Within HSE06 ΔSCF on r2SCAN+rVV10 geometries, a surface N atom (bonded to 3 H and Si; donating an H bond to F, donating an H bond to N; level with the adsorbate-free surface's top heavy atom) beside intact adsorbed WF6 on β-Si3N4 (10-10) facet functionalized with NH2 at 4.5/nm² and NH at 4.5/nm² (surface coverage 0.76 nm⁻²) (remark: its lab check passed, but had no case like this; a bond of the surface opens) is found to have a N 1s binding energy (referenced to the vacuum level of the adsorbate-free surface, calibrated to one measured line) of 404.71 eV and a N 1s relative binding energy (substrate line set to zero) of 3.31 eV.

An N atom (bonded to 3 H, and to Hf of the surface; donating an H bond to O) of intact adsorbed NH3 on fluorinated monoclinic HfO2(001), with 7.6 bridging F per nm² (coverage 0.95 per nm²) was studied in r2SCAN ΔSCF on r2SCAN+rVV10 geometries (remark: its lab check passed, but had no case like this; one of several forms of this termination; the surface is metastable, as it has a lower form), where its N 1s binding energy (referenced to the vacuum level of the adsorbate-free surface, calibrated to one measured line) equals 406.27 eV.

A surface N atom (bonded to 4 Al; 0.1 Å below the adsorbate-free surface's top heavy atom) beside intact adsorbed Mo(CO)6 on bare AlN(10-10) (coverage 1.08 per nm²) was studied in PBEsol ΔSCF on r2SCAN+rVV10 geometries (remark: its lab check passed, but had no case like this; a bond of the surface opens), where its N 1s binding energy (referenced to the vacuum level of the adsorbate-free surface, calibrated to one measured line) equals 401.32 eV and its N 1s relative binding energy (substrate line set to zero) equals -0.03 eV.

Within HSE06 ΔSCF on r2SCAN+rVV10 geometries, an N atom (in C4H13MoN2O; bonded to 2 C and Mo; one of 2 alike) of the adsorbed product of the step O-Mo(NMe2)3* + H2O → O-Mo(NMe2)2(OH)* + HNMe2 (earlier: Mo(NMe2)4 binds at O-H and loses NMe2 as HNMe2) on α-cristobalite SiO2(101) surface with 4.9 single silanol groups per nm² (surface coverage 0.61 nm⁻²) (remark: its lab check passed, but had no case like this; not fully relaxed in its magnetic state; the product may have lower forms) is found to have a N 1s binding energy (referenced to the vacuum level of the adsorbate-free surface, calibrated to one measured line) of 403.89 eV.